Calculated properties

| Formula | Space group | System | Method | Remark | Work function φ [eV] | measured |
|---|---|---|---|---|---|---|
| Sr₄As₂O | - | slab cut parallel to the (100) plane, thickness ≈ 7 Å, indices referred to the ordered cell, Pb substituted for the outermost Sr | r2SCAN | - | 3.3 | - |
| TiTaSi4 | F222 | (110) surface, 6.2 Å film | PBEsol | - | 4.3 | - |
| W2Mo5 | R-3m | (0001) surface, 19.0 Å film | PBE | - | 4.0 | - |
| PbPt(10-10) surface | P6₃/mmc, hexagonal | 14.9 Å slab | PBE | - | 4.0 | - |
| Ti₂FeS₂Se₂(001) surface | C2/m, monoclinic | 10.5 Å slab | PBE | doubtful | 4.7 | - |
| ordered Sb₂Se₀.₅Te₂.₅(010) surface | C2/m, monoclinic | 6.3 Å slab | r2SCAN | - | 4.9 | - |
| Nb₃Te₄(0001) surface | P6₃/m, hexagonal | 9.0 Å slab | r²SCAN+rVV10 | - | 4.5 | - |
| GaAu | - | slab cut parallel to the (001) plane, approximately 9 Å thick, with In on the outermost Ga sites | LDA | doubtful | 4.4 | - |
| TiS (titanium monosulfide) | - | slab cut parallel to the (11-20) plane, approximately 8 Å thick, with Se on the outermost S sites | LDA | doubtful | 4.0 | - |
| LuS (lutetium monosulfide) | - | slab cut parallel to the (001) plane, approximately 11 Å thick, with Sc on the outermost Lu sites | PBE | - | 2.8 | - |
| WTaSi₄(010) surface | Cmmm, orthorhombic | 15.9 Å slab | PBE | - | 4.4 | - |
| MoSeTe | - | neutral Se-on-Mo antisite in a sheet, 36-atom cell | PBE | doubtful | 4.8 | - |
| MnPSe₃ (manganese phosphorus triselenide) | C2/m, monoclinic | two-dimensional structure, N = 2 layers | rev-vdW-DF2 | - | 5.0 | - |
| PtPdTe4 | P21/c | (001) surface, 10.0 Å film | PBEsol | - | 4.5 | - |
| rock-salt ZrN | Fm-3m | (110) surface, 6.4 Å film | WC | - | 2.9 | ZrN (Fm-3m): work function = 3.9 eV |
| ordered LiMg₀.₅Zn₀.₅Ag₂(10-10) surface | R-3m, rhombohedral | 6.6 Å slab | r2SCAN | - | 3.6 | - |